First-principles data

[a learned potential, on a structure that the potential relaxed and DFT didn't] Bi2SF4 (R-3m): V_MLIP (MLIP-relaxed geometry, not DFT-relaxed) = 17.83 A^3/atom, MLIP formation energy (MLIP-relaxed structure, no DFT relaxation) = -1.676 eV per atom, energy relative to competing phases from a machine-learning potential, on a geometry optimized with the potential but not with DFT = 207 meV/atom
[r²SCAN] NiCu2ZnGa (I4mm), (110) surface, no spin: surface energy γ = 1.3 J/m²
[r2SCAN+U] Mg2Ni3O5 (No. 11): site magnetic moment (max.) = 1.67 μB, spontaneous magnetization = 0.00 T, FM stabilisation energy against the most favourable competing order = -58 meV per magnetic atom
[r²SCAN] Ag4Cd3Zn (No. 123): K0 = 91 GPa